With DFT (r2SCAN), we obtain for a Cl substitutional on Se (Cl_Se) in Ca4N2Se (space group Cmcm) (substituted fraction x = 1/4) a net spin moment of the cell of 0.927 μB and a largest spin moment on one atom of 0.073 μB.
Calculations on the (110) facet of LiTlSe2 (space group I-42d) (10.5 Å thick film) with DFT (r2SCAN) yield an ionization potential of 6.1 eV.
With hybrid DFT (HSE06), we obtain for the (010) facet of Ti6MoCo5 (space group Cmmm) (12.5 Å thick film) a work function of 4.4 eV.
With DFT (PBEsol), we obtain for Ge substituting for As (site 2 of 4) in Mn4As6S3 (space group R3m) (1 in 12) a density of states within about 0.4 eV of the Fermi level of 0.465 states/eV per atom.
With BEEF-vdW, we obtain for an Al substitutional on In (Al_In) (site 3 of 5) in In5Ga3P4As4 (space group P3m1) (substituted fraction x = 1/15) (remark: doubtful: it includes the strain energy of another functional's geometry) a substitution energy of -0.7 eV.
With DFT (LDA), we obtain for Hf substituting for Mo in Mo3Te4 (space group R-3) (1 in 12) (remark: doubtful: it includes the strain energy of another functional's geometry) a substitution energy of -0.2 eV.
Calculations on Si substituting for Mo in γ-MoC (space group P-6m2) (1 in 18) with DFT (r2SCAN) yield a density of states within about 0.4 eV of the Fermi level of 0.279 states/eV per atom.
With DFT (r2SCAN), we obtain for a Hg substitutional on Ag (Hg_Ag) in Pd5AgP (space group P4/mmm) (substituted fraction x = 1/4) a density of states within about 0.4 eV of the Fermi level of 0.461 states/eV per atom.
Calculations on a neutral V-on-Ge antisite in V2Mn4GeSi (space group P4/mmm) (32-atom cell) with DFT (PBEsol) yield a density of states within about 0.4 eV of the Fermi level of 0.679 states/eV per atom, a spin polarisation near the Fermi level of -40.85 %, a net spin moment of the cell of 6.623 μB and a largest spin moment on one atom of 0.726 μB.
With DFT (r2SCAN), we obtain for the (110) facet of NiCu4 (space group I4/m) (11.9 Å thick film) a mean distance to the nearest neighbour of 2.456 Å, a distance between the film's outermost nuclei of 10.84 Å and a shortest distance between two atoms of 2.403 Å.
With r2SCAN+rVV10, we obtain for Ti4Al3 (space group Cmmm) a density of states within about 0.4 eV of the Fermi level of 0.624 states/eV per atom.
With hybrid DFT (HSE06), we obtain for a neutral Cd-on-Hg antisite (Cd_Hg) (site 2 of 2) in Cd2HgSe3 (space group R3) (24 atoms per supercell, pure elements as reference) (remark: doubtful: it includes the strain energy of another functional's geometry) a defect formation energy of -0.9 eV.
With DFT (r2SCAN), we obtain for a neutral Ru vacancy (V_Ru) in RuCuAl6 (space group P2/m) (32-atom simulation cell) a mean outward shift of the defect site's first shell of neighbours of -0.031 Å and a largest shift of a host atom of 0.062 Å.
With DFT (r2SCAN), we obtain for Hf3ZrSe7Te (space group P3m1) a density of states within about 0.4 eV of the Fermi level of 0.164 states/eV per atom.
With PET-OMat-S (machine-learned potential), we obtain for Fe2Rh2Pt5 (space group Fmmm) a volume of 15 Å³ per atom.
Experimentally, In0.2Ga0.8N (alloy, P63mc) has a band gap of 2.4 eV (film, 298 K, n-type, corrected for Fermi energy using interpolated electron mass, resonant Raman scattering). Calculations on a C substitutional on N (C_N) (next to 2 Ga and 2 In) in ordered In0.2Ga0.8N (space group Imm2) (substituted fraction x = 1/15) with DD-RSH-CAM yield a computed widest gap near the Fermi level of 1.635 eV, a computed gap between filled and empty levels of 1.635 eV, a net spin moment of the cell of 1 μB and a largest spin moment on one atom of 0.452 μB.
Measurements on NbB (Cmcm) find a work function of 3.58 eV (extrapolated to 0 K from linear high-temperature dependence). Calculations on the (100) surface of CrB-type NbB (space group Cmcm) (4.9 Å film) with DFT (r2SCAN) yield a work function of 3.9 eV.
With SevenNet-0 (machine-learned potential), we obtain for Cs2SnF6 (space group Fm-3m) an energy of formation of -2.7 eV per atom.
With BEEF-vdW, we obtain for the (010) facet of Ir3B2 (space group Fdd2) (12.0 Å thick film) a work function of 5.4 eV.
With DFT (r2SCAN), we obtain for a neutral Hf vacancy (V_Hf) (site 1 of 3) in Hf5Ru4Zn (space group P4/mmm) (40 atoms per supercell, pure elements as reference) a defect formation energy of 4.5 eV.
With DFT (PBEsol), we obtain for a Br substitutional on Cl (Br_Cl) in PbFCl-type gadolinium oxychloride (substituted fraction x = 1/8) a lattice constant a of 3.900 Å, a lattice constant c of 6.743 Å, a mean distance from the doped site to its 18 nearest neighbours of 3.376 Å and a change in volume per atom of 1.461 %.
With DFT (PBEsol), we obtain for a Te substitutional on P (Te_P) in HfP2S6 (space group Fdd2) (substituted fraction x = 1/8) a substitution energy of 2.5 eV.
Calculations on a neutral I vacancy (V_I) (next to 1 Zr) in CuZrI6 (space group C2) (32-atom simulation cell) with BEEF-vdW yield a net spin moment of the cell of 2.995 μB and a largest spin moment on one atom of 0.287 μB.
Calculations on a neutral Pd-on-Hf antisite (Pd_Hf) in HfPdCu (space group P4/nmm) (24-atom simulation cell) with DFT (PBEsol) yield a density of states within about 0.4 eV of the Fermi level of 0.471 states/eV per atom.
With DFT (r2SCAN), we obtain for Nb3B2 (space group P4/mbm) an energy of formation of -0.7 eV per atom.
With SevenNet-0 (machine-learned potential), we obtain for a Co substitutional on Ag (Co_Ag) (site 1 of 3) in Y3Ag4InS8 (space group C2/m) (substituted fraction x = 1/8) a substitution energy of 2.3 eV.
With hybrid DFT (HSE06), we obtain for a Sb substitutional on Bi (Sb_Bi) in Au6Sn2Bi (space group C2/c) (substituted fraction x = 1/4) a substitution energy of 0.1 eV.
With hybrid DFT (HSE06), we obtain for Nb5WPtAl (space group Pmm2) a density of states within about 0.4 eV of the Fermi level of 0.870 states/eV per atom.
Calculations on the (110) surface of InHBr (space group C2/m) (12.7 Å film) with hybrid DFT (HSE06) (remark: doubtful: it includes the strain energy of another functional's geometry) yield a surface energy of 0.0 J/m².
Calculations on a neutral La vacancy (V_La) in LaMnRuP2 (space group I-4m2) (25-atom simulation cell) with PBEsol+DMFT yield a largest lasting moment of a d shell in the paramagnet of 0.741 μB and a largest instantaneous moment of a d shell of 2.080 μB.
With DFT (PBEsol), we obtain for a neutral Si vacancy (V_Si) in ThCr2Si2-type LaCo2Si2 (space group I4/mmm) (25 atoms per supercell, pure elements as reference) a defect formation energy of 3.5 eV.
Calculations on TiWSi (space group Pnma) with DFT (PBEsol) yield a density of states within about 0.4 eV of the Fermi level of 0.468 states/eV per atom.